First-principles data

Task: estimate the MS1 result for the (010) surface of Sc2Te3 [P21/m] (6.1 Å film).
Answer: ionization energy 5.2 eV

Task: estimate the r2SCAN+rVV10 result for an ultrathin sheet of tungsten(IV) telluride [#187] (3 layers).
Answer: ionization energy 4.8 eV

Task: estimate the r2SCAN+D4 result for the (100) surface of BaSr2O3 [Immm] (3.7 Å film).
Answer: ionization energy 3.2 eV

Task: estimate the BLYP result for the (010) surface plane of rubidium metavanadate [#57] (22.6 Å film).
Answer: ionization energy 5.8 eV

Task: estimate the HSE12+SOC result for the (110) surface of InGaAsSb [P2221] (4.3 Å film).
Answer: ionization energy 5.5 eV

Task: estimate the r2SCAN result for the (110) surface of CdSiP2 [I-42d] (14.0 Å film).
Answer: ionization energy 5.7 eV

Task: estimate the HISS+SOC result for the (110) surface plane of LiZrRhPb [#216] (6.9 Å film).
Answer: ionization energy 3.3 eV

Task: estimate the PBEsol result for the (110) surface of GaAlSb2 [Pca21] (10.6 Å film).
Answer: ionization energy 4.3 eV

Q: What does r2SCAN+SOC give for the (100) surface plane of Pb2HgS3 [#12] (12.0 Å film)?
A: The ionization energy is 4.8 eV.

Task: estimate the PBEsol result for the (10-10) surface plane of Pb3SnS4 [#166] (3.6 Å film).
Answer: ionization energy 4.5 eV

Q: What does LDA give for the (010) surface plane of Pb4SnS4Se [#8] (4.2 Å film)?
A: The ionization energy is 4.8 eV.

Q: What does r2SCAN give for the (010) surface plane of GaAlS2Se [#8] (7.5 Å film)?
A: The ionization energy is 6.3 eV.

Q: What does HSE06 give for the (110) surface plane of BaSr2CrF8 [#2] (3.5 Å film)?
A: The ionization energy is 6.4 eV.

Task: estimate the HISS result for the (001) surface plane of Sr2CrN3 [#2] (12.1 Å film).
Answer: ionization energy 4.3 eV

Task: estimate the HSE12 result for the (001) surface plane of RhPSe [#198] (11.6 Å film).
Answer: ionization energy 5.6 eV

Task: estimate the r2SCAN result for an ultrathin sheet of AgBSe2.
Answer: ionization energy 5.8 eV

Task: estimate the WC result for the (111) surface plane of lithium hexahydridoplatinate(IV) [#225] (3.8 Å film).
Answer: ionization energy 6.4 eV

Q: What does PBEsol give for a (001)-oriented film of KHgSe (about 7 Å thick (on the ordered crystal's own axes), with Rb for the outermost K)?
A: The ionization energy is 2.9 eV.

Task: estimate the HSE06 result for an ultrathin sheet of diantimony tritelluride.
Answer: ionization energy 5.3 eV

Q: What does r2SCAN give for the (10-10) surface plane of Pb4Cd2Se5Te [#164] (7.4 Å film)?
A: The ionization energy is 4.9 eV.

Task: estimate the MS1 result for the (110) surface plane of Fr2PdH6 [#225] (9.6 Å film).
Answer: ionization energy 5.2 eV

Task: estimate the r2SCAN result for the (11-20) surface plane of Cd4ZnSSe4 [#160] (6.3 Å film).
Answer: ionization energy 5.9 eV

Q: What does r2SCAN+rVV10 give for the (110) surface plane of BeCdO2 [#122] (9.8 Å film)?
A: The ionization energy is 6.1 eV.

Task: estimate the HISS result for the (110) surface plane of chalcopyrite MgSnSb2 (6.9 Å film).
Answer: ionization energy 5.4 eV

Q: What does PBEsol give for the (010) surface of Ag2CdSiS3Se [Cm] (15.7 Å film)?
A: The ionization energy is 5.9 eV.

Task: estimate the PBEsol result for the (010) surface of Zn5S3Se2 [Imm2] (9.7 Å film).
Answer: ionization energy 5.7 eV

Q: What does r2SCAN give for the (11-20) surface plane of YInSnBr6 [#149] (14.8 Å film)?
A: The ionization energy is 6.3 eV.

Q: What does PBEsol give for the (010) surface plane of CdSiPAs [#9] (8.1 Å film)?
A: The ionization energy is 5.2 eV.

Q: What does HISS+SOC give for the (100) surface plane of Cs2CuAuBr6 [#139] (3.8 Å film)?
A: The ionization energy is 6.7 eV.

Task: estimate the PBEsol result for the (010) surface plane of In2Al2PSb3 [#8] (6.6 Å film).
Answer: ionization energy 5.0 eV

Task: estimate the HISS result for the (010) surface plane of Sr2Bi2O2S3 [#12] (4.0 Å film).
Answer: ionization energy 6.3 eV

Task: estimate the r2SCAN+D3(BJ) result for an ultrathin sheet of Sc2Sb2Se3Te3 [#8] (2 layers) (remark: doubtful).
Answer: ionization energy 4.1 eV